formula & system & method & remark & log10 of the rate constant of the reaction from the adsorbed state in s⁻¹ (250 °C) \\
\hline
amorphous SiO2 with 4.1 OH per nm² & reaction O-H* + Ru(cymene)(chd) → O-Ru(chd)(cymene·H)* (Ru(cymene)(chd) = (1,3-cyclohexadiene)(p-cymene)ruthenium) at a full inhibitor layer of acetic acid (bound by AcOH + OH* → C2H3O2* + H2O; 3.4 per nm²), less one molecule per cell,, 1.45 nm² cell, gas at 10 Pa & transition-state theory on ωB97M-V//r2SCAN+rVV10 & not checked against measurements; an unconfirmed saddle; one patch of a glass that a learned potential made; the slab has a lower form; with estimated vibrations & -9.3 \\
β-Si$_{3}$N$_{4}$(0001) surface terminated with 6.0 OH nm⁻² and 6.0 NH nm⁻² & reaction O-H* + Mo(NtBu)2(NMe2)2 → O-Mo(NtBu)(NHtBu)(NMe2)2* (Mo(NtBu)2(NMe2)2 = bis(tert-butylimido)bis(dimethylamido)molybdenum), A = 1.50 nm², P = 10 Pa & transition-state theory on rev-vdW-DF2//r2SCAN+rVV10 & this method missed its lab check on sticking probabilities; a lower path may exist; the slab has a lower form; with estimated vibrations & 6.2 \\